Calculated properties

When Ca2LaPaO6 in R3 is calculated with r2SCAN meta-GGA, the mh (∥ ab) is 3.2 m₀ and the c-axis hole mass mh,c is 3.2 m₀.
When CsRbHg2F8 in I-4 is calculated with r2SCAN meta-GGA, the mh (∥ ab) is 7.5 m₀.
When Ag2P2O7 in C2/m is calculated with r2SCAN meta-GGA, the effective hole mass parallel to b is 0.77 m₀, the hole mass mh at 18 degrees from [101] is 2.8 m₀ and the hole mass mh at 8 degrees from [10−1] is 8.2 m₀.
When brownmillerite-type Sr2MnAlO5 is calculated with r2SCAN+U, the mh* (∥ a) is 3.8 m₀, the effective hole mass parallel to b is 5.4 m₀ and the c-axis hole mass mh,c is 5.7 m₀.
We ran r2SCAN+U on KMnGeF5 in C2/c and found that its hole mass mh at 5 degrees from [101] is 4.0 m₀, its effective hole mass parallel to b is 13 m₀ and its hole mass mh at 5 degrees from [10−1] is 17 m₀.
When Li2InCrO4 in I-4m2 is calculated with r2SCAN+U, the mh (∥ ab) is 3.4 m₀ and the c-axis hole mass mh,c is 8.0 m₀.
When AuScO3 in Cmmm is calculated with r2SCAN meta-GGA, the mh* (∥ a) is 1.3 m₀, the effective hole mass parallel to b is 2.5 m₀ and the c-axis hole mass mh,c is 5.3 m₀.
We ran r2SCAN+U+rVV10 on Tl2NiAs2O6 in P-1 and found that its hole mass mh at 22 degrees from [1−10] is 1.3 m₀, its hole mass mh at 23 degrees from [10−1] is 3.7 m₀ and its hole mass mh at 17 degrees from [101] is 6.7 m₀.
We ran r2SCAN+rVV10 on BiSbO3 in Pnnm and found that its c-axis hole mass mh,c is 0.55 m₀, its mh* (∥ a) is 4.3 m₀ and its effective hole mass parallel to b is 27 m₀.
When Ag(C4H4N2)(NO2) in C2/c is calculated with r2SCAN+rVV10, the c-axis hole mass mh,c is 0.99 m₀, the effective hole mass parallel to b is 5.7 m₀ and the mh* normal to the bc plane is 14 m₀.
We ran r2SCAN+rVV10 on Fr3K2AgSb2 in R-3m and found that its mh (∥ ab) is 1.8 m₀ and its c-axis hole mass mh,c is 1.1 m₀.
When C18H12N2NiS2 in P21/c is calculated with r2SCAN+rVV10, the mh* (∥ a) is 0.59 m₀, the effective hole mass parallel to b is 5.2 m₀ and the out-of-plane hole effective mass (⊥ ab) is 8.4 m₀.